First-principles data

r²SCAN+rVV10 predicts that BeF6Ni [P1] has an atomic volume of 10 Å3/atom.
r2SCAN gives In3Ni2PdY3 [P-62m] an enthalpy of formation of -0.6 eV atom⁻¹.
r2SCAN predicts that CFMgO3Rb [P-62m] has a ρ of 3.40 g/cm3, an E_hull (compound itself excluded from the hull) of -12 meV atom⁻¹ and an E_coh of 5.23 eV atom⁻¹.
VASP (PBEsol) gives the Σ5(310) GB in V with two B solutes an interfacial energy of the grain boundary of -1.74 J/m², a solute segregation energy of -2.46 eV per solute and an embrittling potency of -1.43 eV per solute.
HSE06 gives AsKRa [F-43m] a calculated minimum direct energy gap of 1.92 eV.
PBEsol gives InAs on In2PAs at +1.5% strain, cation first a magnitude of the barrier strain of 0.243 %.
r2SCAN predicts that CrSn3Ti4 [P-31m] has an enthalpy of formation of -0.3 eV atom⁻¹.
r2SCAN predicts that AuMg2 [Pnma] has a ρ of 7.16 g/cm3, an E_hull (compound itself excluded from the hull) of -9 meV atom⁻¹, an E_coh of 2.80 eV atom⁻¹ and a Fermi-level density of states of 0.34 per eV per atom.
PBE hop and exchange barriers with kinetic Monte Carlo predicts that Pd deposited on Pd(100) at 370 K at a rate of 0.3 ML/s has an atoms entering the seed layer via the exchange mechanism of 0.0 %.
r²SCAN+rVV10 predicts that PtGeAs [Pbca] has an enthalpy of formation of -0.5 eV atom⁻¹.
r2SCAN gives ZnRh2Se4 [Fd-3m] an enthalpy of formation of -0.6 eV atom⁻¹.
HSE06+D3 gives IInO [Pmmn] an atomic volume of 23 Å3/atom.
r²SCAN+rVV10 gives Ba2Pt2SiI2 [I4/mmm] an atomic volume of 31 Å3/atom.
r2SCAN gives Bi2NaTe4 [R-3m] a ρ of 6.65 g/cm3, an E_coh of 2.49 eV atom⁻¹ and a Fermi-level density of states of 0.656 per eV per atom.
VASP (PBEsol with hybrid band edges) predicts that zinc-doped InAs containing 47 mol% GaAs, with a dopant concentration of 10^18.5 cm⁻³, after growth in 10^−1 bar of hydrogen at 600 °C and anion share 0.6 followed by annealing at 400 °C has a log₁₀(p/cm⁻³) of 18.50, a log10(compensating charge concentration [cm^-3]) of 15.01 and a supersaturation in energy terms of -0.372 eV.
r2SCAN predicts that CaGeNi (101) [Pnma] (non-spin-polarized) has an E_surf of 0.8 J/m².